First-principles data

thallium zinc tin bromide (TlZnSnBr5) [#15] / r2SCAN+rVV10 / band centre from the valence band top (filled shells, Sn 5s) -5.05 eV / electrons per atom (filled shells, Sn 5p) 1.4 / electrons per atom (filled shells, Br 4p) 5.5 / band centre from the valence band top (filled shells, Br 4p) -2.47 eV
Ba2CaAuO6 [Fm-3m] / DFT-r2SCAN / site moments (Au) 0.14 μB / site moments (O) 0.13 μB
Ca3Pt7Au2 intermetallic [#166] / DFT-r2SCAN / mean interband ε2 from 800 to 2500 nm 42
SrTe3S6 [Cmc21] / r2SCAN+rVV10 / density 4.21 g/cm³
Ta11Nb5 intermetallic [#6] / DFT-r2SCAN / shear modulus 55.4 GPa / Young's modulus 152 GPa / Poisson ratio 0.37 / density 14.1 g/cm³ / hydrostatic bulk modulus 195 GPa / universal anisotropy index 0.00
copper manganese chromium selenide (CuMn3Cr8Se16) [#160] / DFT-r2SCAN / field gradient Vzz (Cu) 0.71 ×10²¹ V/m² / field gradient's asymmetry (Cu) 0.00 / quadrupole coupling size (Cu) 3.78 MHz / highest NQR line (Cu) 1.89 MHz
SrSe2O5 (strontium diselenite) [#2] / DFT-r2SCAN / shear modulus 19.4 GPa / Young's modulus 48.6 GPa / Poisson ratio 0.25 / density 4.21 g/cm³ / hydrostatic bulk modulus 31.9 GPa / universal anisotropy index 0.71
BaRuB2O6 [#167] / DFT-r2SCAN / largest spin moment within a sphere 1.17 μB / mean spin splitting in the top 1 eV of filled states 0.006 eV / mean spin splitting in the bottom 1 eV of empty states 0.004 eV / best other order less best altermagnet 0.5 meV per magnetic atom
PaK2Sb2Se6 [#12] / r2SCAN+rVV10 / mean electron effective mass 1.10 electron masses
ScZrFeNi intermetallic [#99] / DFT-r2SCAN / volume 16 Å³ per atom
Ca2Pt2Bi intermetallic [#15] / DFT-r2SCAN / field gradient Vzz (Ca) 2.01 ×10²¹ V/m² / field gradient's asymmetry (Ca) 0.77 / quadrupole coupling size (Ca) 1.98 MHz / highest NQR line (Ca) 0.398 MHz / field gradient Vzz (Bi) 25.8 ×10²¹ V/m² / field gradient's asymmetry (Bi) 0.50
HoCoGe [Pnma] / DFT-r2SCAN (remark: metallic, and in good metals electrons carry most of the heat) / bulk over shear modulus 1.41 / longitudinal sound speed 4.21 km/s / transverse sound speed 2.54 km/s / mean sound speed 2.81 km/s / Debye temperature 323 K / minimum lattice thermal conductivity 0.77 W/(m K)